First-principles data

At the r2SCAN level, PtPdAgSi (space group P4mm) shows a density of states within about 0.2 eV of the Fermi level of 0.253 states/eV per atom, a mean Fermi velocity of 8.007 10⁵ m/s, a Drude plasma energy (mean over directions) of 6.095 eV, a Drude plasma energy (in the basal plane) of 6.142 eV, a Drude plasma energy (along c) of 6.001 eV and a resistivity times mean free path, ρλ (mean over directions) of 12.55 10⁻¹⁶ Ω m².

According to HSE06, Mn2Co3Al (space group Cmmm) (+2.25% biaxial strain in the (100) plane) has a net magnetic moment of 2.11 μB/atom.

At the MACE-MPA-0 (machine-learned potential) level, Ni<sub>4</sub>AgIn (space group Cmmm, orthorhombic) (remark: without LO-TO splitting) shows a highest zone-center phonon frequency of 222 cm-1.

At the SevenNet-l3i5 (machine-learned potential) level, CsKPdICl<sub>3</sub> (space group Pm, monoclinic) shows a transverse speed of sound in a polycrystal of 1.152 km/s and an elastic Debye temperature of 114.2 K.

According to HSE12s, ScGe<sub>2</sub> (space group Cmcm, orthorhombic) (+2% (001) biaxial strain) has a density of states within about 0.2 eV of the Fermi level of 0.386 states/eV per atom, an energy relative to the unstrained cell of 7.434 meV/atom and a mean in-plane stress, positive in tension of 3.101 GPa.

At the r2SCAN level, WVTiC<sub>3</sub> (space group P-6, hexagonal) shows a lowest optical phonon at the zone centre (negative if imaginary) of 155.1 cm⁻¹.

According to PBEsol, BaAg<sub>2</sub>PtSi (space group I4mm, tetragonal) has a phonon-limited resistivity at 300 K of 33.0 μΩ cm.

At the SCAN level, CrHfAs<sub>2</sub> (space group P-3m1, trigonal) (+2% (0001) biaxial strain) shows a density of states within about 0.4 eV of the Fermi level of 0.446 states/eV per atom and a largest spin moment on one atom of 3.264 μB.

According to LDA, FeB<sub>4</sub> (space group Immm, orthorhombic) has a density of states within about 0.2 eV of the Fermi level of 0.200 states/eV per atom.

According to optB86b-vdW, CaFePtSi<sub>2</sub> (space group I-4m2, tetragonal) has a density of states within about 0.2 eV of the Fermi level of 0.431 states/eV per atom.

At the PBEsol level, ordered Mg<sub>0.25</sub>Hg<sub>0.25</sub>Zn<sub>0.5</sub>Se (space group P3m1, trigonal) shows a hole mass (harmonic mean over directions) of 0.171 m_e, a shear modulus (Hill average) of 19.13 GPa, a Young's modulus (Hill average) of 51.43 GPa, an elastic constant C11 of 79.81 GPa and an elastic constant C12 of 43.20 GPa.

According to B3LYP, ordered Ga<sub>0.8</sub>Al<sub>0.2</sub>P<sub>0.4</sub>As<sub>0.6</sub> (space group R3m, rhombohedral) has a calculated smallest direct gap of 2.104 eV.

According to PBEsol, Ga3BN3As (space group P3m1) has an elastic constant C44 of 81.57 GPa, a Poisson's ratio (Hill average) of 0.239, a Vickers hardness (empirical estimate) of 15.73 GPa, a longitudinal speed of sound in a polycrystal of 7.219 km/s, a transverse speed of sound in a polycrystal of 4.229 km/s and an elastic Debye temperature of 609.6 K.

According to PBEsol, HgZn3S2Te2 (space group R3m) has a volume of 24.8 Å³/atom.

According to PBEsol, ordered LaTa<sub>0.5</sub>Nb<sub>0.5</sub>O<sub>4</sub> (space group Cm, monoclinic) has a transverse speed of sound in a polycrystal of 2.959 km/s and an elastic Debye temperature of 413.5 K.

At the r2SCAN level, WRh (space group Pmma) shows a phonon-limited resistivity at 300 K of 13.1 μΩ cm.